Calculations on Zn on Al's site near the interface of amorphous Al2O3 on amorphous InGaZn4O7 (1.9 Å into the amorphous Al2O3 from interface 2, at a site bonded to 5 O) with HISS (remark: one site in one model; a metastable level in HSE06; involves a charge at which the stack's own anions bond to each other; not converged with the cell's size; the same calculation in HSE06 missed its lab check) yield a (+1/0) charge transition level above the a-InGaZn4O7 VBM of 2.06 eV.

Calculations on nitrogen on the oxygen site near the interface of a-HfO2 on a-InGaZn4O7 (z = 1.7 Å into a-HfO2 (z = 0 at interface 2), bonding neighbors: 3 Hf) with HISS (remark: one site in one model; a metastable level in HSE06; includes a wider rearrangement of the stack; the same calculation in HSE06 missed its lab check) yield a (0/-1) charge transition level above the a-InGaZn4O7 VBM of 2.39 eV.